Simulation summary

## W3Ge2Si4(110) surface (C2/m), 7.6 Å slab
r2SCAN meta-GGA results
E_vac − EF: 4.29 eV

## AuPt(10-10) surface (R-3m), 4.1 Å slab
DFT (PBEsol) results
E_vac − EF: 5.63 eV

## gamma-SiGe2N4
revPBE results
remark: doubtful: it includes the strain energy of another functional's geometry
alloy formation enthalpy from the Fd-3m parent compounds Ge3N4 and Si3N4: 84.43 meV per atom

## 3C-SiC (F-43m), In substituting for Si, 1 in 16
r2SCAN meta-GGA results
remark: doubtful
net spin magnetisation per cell: 0.341 μ_B
largest atomic spin magnetic moment: 0.028 μ_B

## FeB-type TiSi (Pnma), Sb substituting for Si, 25% Sb
DFT (PBE) results
D(E) averaged from about 0.4 eV below to about 0.4 eV above EF: 0.523 states/eV per atom

## BeZrB, (11-20) film, about 8 Å thick (on the ordered crystal's own axes), with Ga for the outermost Be
r2SCAN meta-GGA results
E_vac − EF: 4.51 eV

## A-type Y2O3 (P-3m1)
AM05 results
conduction-band effective mass: 0.79 m_0

## HfC, (001)-oriented film, approximately 12 Å thick, with Ti on the outermost Hf sites
DFT (PBEsol) results
E_vac − EF: 4.91 eV

## Cu2Ni(001) surface (I4/mmm), 10.6 Å slab
DFT (PBEsol) results
surface energy per unit area: 1.82 J/m2

## In4TeSeS2, neutral Te_S (site 1 of 2) in a sheet, 32-atom supercell, referenced to the pure elements
SevenNet-0 (machine-learned potential) results
E_f: 0.24 eV

## VZrF6 (I4/mmm), neutral Zr_V, 32-atom supercell, referenced to the pure elements
DFT (PBEsol) results
E_f: 0.05 eV

## VSe2 (P-3m1), 2D form, layer count 1
vdW-DF-cx results
D(E) averaged from about 0.2 eV below to about 0.2 eV above EF: 0.580 states/eV per atom
spin polarization around the Fermi energy: -12.51 %
largest atomic spin magnetic moment: 0.548 μ_B

## Al4SiO8 (C2/m)
MACE-MPA-0 (machine-learned potential) results
bulk modulus K: 187 GPa
lab value: Al4SiO8 (mullite, Pbam): bulk modulus 166.5 GPa (single crystal, 298 K, derived from single-crystal elastic constants, resonant ultrasound spectroscopy)

## HfSeTe, Cl_Te in a sheet, 25% Cl doping
DFT (PBEsol) results
remark: doubtful
E_vac − EF: 4.55 eV

## MoWS2Se2 (Cm)
r²SCAN+D3(BJ) results
average volume per atom: 19.3 Å³ per atom

## SnMg4GeSi2N8 (P1)
DFT (PBEsol) results
mh* (harmonic average over directions): 1.944 m_0
alloy formation enthalpy from the Pc parent compounds Mg2GeSiN4 and Mg2SnSiN4: 7.863 meV per atom